| Compound | System | Theory | Remark | Quadrupole coupling C_Q of ¹⁷O [MHz] |
|---|---|---|---|---|
| amorphous InGaZnO$_{4}$ (a-InGaZnO$_{4}$) | O atom (bonded to 1 In and 2 Ga; 3.46 Å from the defect) at an O vacancy holding one H (charge -1; as H on metal; the missing O was bonded to 2 In and 1 Ga; nearest metals Ga at 2.1 Å, Ga at 2.3 Å, In at 2.6 Å, In at 2.8 Å and In at 3.5 Å) | LAK on r2SCAN geometries | such values missed their lab check; a learned potential made the glass; it may ionize in a larger cell; metals trap two of the electrons, and in HSE06 such forms are almost never as stable as charge +1 | 4.21 |